Computed values

DFT (r2SCAN) run on alpha-iron(III) oxide finished: maximum local magnetic moment = 3.70 μB, μ_0M_s = 0.00 T, energy advantage of parallel spin alignment over the best alternative arrangement = -398 meV per magnetic atom; vs observed: ordered moment = 5 μB (α, corundum, for Fe, approximate, neutron diffraction), saturation magnetisation = 0.00276 T (hematite (α), weak moment from spin canting)
r²SCAN+U+rVV10 run on monoclinic HgMnWBr₇ [#12] finished: crystal density = 5.47 g cm⁻³, decomposition energy (negative if stable) = 38 meV/atom
DFT (r2SCAN) run on tetragonal RbInO₂ [#122] finished: mean atomic volume = 19 Å^3/atom
DFT (r2SCAN) run on hexagonal KMo₄S₈ [#187] finished: computed bandgap energy = 0.0 eV